Simulation summary

crystal, space group, case, method, remark, result
Mo, Im-3m, "freestanding 2.9-nm-thick (110)-oriented thin film, 13 atomic layers", PBEsol on rescaled r²SCAN geometries, this method missed its lab check on elements' work functions, electron work function 4.67 eV
gaseous Sb(iPr)Cl2⁻, -, "doublet, anion of: dichloro(isopropyl)antimony", ωB97X-D3(BJ), -, Sb Hirshfeld charge 0.16 e; net Hirshfeld charge on the isopropyl fragment -0.25 e; minimum Hirshfeld charge on a single Cl atom -0.47 e; maximum Cl partial atomic charge (Hirshfeld) -0.44 e; net Hirshfeld spin population at the Sb site 0.83; Hirshfeld spin population on the isopropyl ligand 0.07
amorphous Ga-Zn oxide (Ga:Zn = 1:1), -, "Ga atom (with a share of the trapped electrons; neighbours O at 1.94, 2.01 and 2.02 Å; nearest metal Zn at 2.72 Å; 1.62 Å from the defect) at an O vacancy (charge 0; the missing O was bonded to 1 Ga and 3 Zn; nearest metals Ga at 1.6 Å, Zn at 1.8 Å, Zn at 2.5 Å, Zn at 2.7 Å and Ga at 3.6 Å)", LAK on r²SCAN geometries, such values missed their lab check; a learned potential made the glass, NQCC C_Q for Ga-71 -22.9 MHz; asymmetry parameter η of the electric field gradient tensor 0.34
amorphous HfO2 with 6.7 OH per nm², -, "F atom (bonded to C, and to Hf of the surface) of intact adsorbed CHF3, coverage 0.84 per nm²", r²SCAN ΔSCF on r²SCAN+rVV10 geometries, "its lab check passed, but had no case like this; one small patch, and a learned potential made the glass", "F 1s core ionization energy (relative to the vacuum level of the surface with no adsorbate, calibrated using one experimental peak) 693.14 eV"